First-principles data

| compound | system | theory | remark | result |
|---|---|---|---|---|
| free pair of neutral cobalt and copper atoms | lowest-lying state found, central collision (b = 0), energy in the centre-of-mass frame | scalar-relativistic r²SCAN | not checked against measurements; r2SCAN's free Co atom has a configuration that isn't the lowest in CCSD(T) | r_min(E = 1 eV) 1.669 Å; r_min(E = 3 eV) 1.576 Å; r_min(E = 10 eV) 1.403 Å; r_min(E = 30 eV) 1.190 Å; r_min(E = 100 eV) 0.952 Å |
| free pair of neutral aluminum and palladium atoms | lowest-lying state found, central collision (b = 0), energy in the centre-of-mass frame | scalar-relativistic CCSD(T) | not checked against measurements | r_min(E = 1000 eV) 0.521 Å; r_min(E = 3000 eV) 0.3514 Å |
| free pair of neutral sulfur and potassium atoms | lowest-lying state found, central collision (b = 0), energy in the centre-of-mass frame | scalar-relativistic ωB97M-V | not checked against measurements | r_min(E = 1 eV) 1.889 Å; r_min(E = 3 eV) 1.768 Å; r_min(E = 10 eV) 1.522 Å; r_min(E = 30 eV) 1.235 Å; r_min(E = 100 eV) 0.960 Å; r_min(E = 300 eV) 0.695 Å |
| free pair of neutral arsenic and hafnium atoms | lowest-lying state found, central collision (b = 0), energy in the centre-of-mass frame | scalar-relativistic CCSD(T) | not checked against measurements | r_min(E = 300 eV) 0.894 Å; r_min(E = 1000 eV) 0.665 Å |
| free pair of neutral silicon and niobium atoms | lowest-lying state found, central collision (b = 0), energy in the centre-of-mass frame | scalar-relativistic LDA | not checked against measurements | r_min(E = 1 eV) 1.689 Å; r_min(E = 3 eV) 1.624 Å; r_min(E = 10 eV) 1.471 Å; r_min(E = 30 eV) 1.263 Å; r_min(E = 100 eV) 1.008 Å; r_min(E = 300 eV) 0.754 Å |
| free pair of neutral sulfur and gallium atoms | lowest-lying state found, central collision (b = 0), energy in the centre-of-mass frame | scalar-relativistic MP2 | not checked against measurements | r_min(E = 1000 eV) 0.4952 Å; r_min(E = 3000 eV) 0.3284 Å |
| free pair of neutral chromium and gold atoms | lowest-lying state found, central collision (b = 0), energy in the centre-of-mass frame | scalar-relativistic Hartree-Fock | not checked against measurements | r_min(E = 1000 eV) 0.648 Å; r_min(E = 3000 eV) 0.4659 Å |
| free pair of neutral magnesium and bromine atoms | lowest-lying state found, central collision (b = 0), energy in the centre-of-mass frame | scalar-relativistic LDA | not checked against measurements; the basis may hold a barely bound electron too tightly | r_min(E = 300 eV) 0.695 Å |
| free pair of neutral molybdenum and iridium atoms | lowest-lying state found, central collision (b = 0), energy in the centre-of-mass frame | scalar-relativistic Hartree-Fock | not checked against measurements; lacks spin-orbit coupling, which matters here | r_min(E = 3 eV) 1.995 Å; r_min(E = 10 eV) 1.654 Å; r_min(E = 30 eV) 1.421 Å; r_min(E = 100 eV) 1.177 Å |
| free pair of neutral chromium and mercury atoms | lowest-lying state found, central collision (b = 0), energy in the centre-of-mass frame | scalar-relativistic r²SCAN | not checked against measurements | r_min(E = 1000 eV) 0.651 Å; r_min(E = 3000 eV) 0.4683 Å |
| an isolated pair of neutral Ti and I atoms | lowest electronic state found, head-on collision, by centre-of-mass energy | scalar-relativistic Hartree-Fock | not checked against measurements | r_min(E = 1 eV) 2.092 Å; r_min(E = 3 eV) 1.986 Å; r_min(E = 10 eV) 1.771 Å; r_min(E = 30 eV) 1.492 Å; r_min(E = 100 eV) 1.159 Å; r_min(E = 300 eV) 0.879 Å |
| free pair of neutral tungsten and lead atoms | lowest-lying state found, central collision (b = 0), energy in the centre-of-mass frame | scalar-relativistic ωB97M-V | not checked against measurements | r_min(E = 300 eV) 1.034 Å; r_min(E = 1000 eV) 0.785 Å; r_min(E = 3000 eV) 0.592 Å |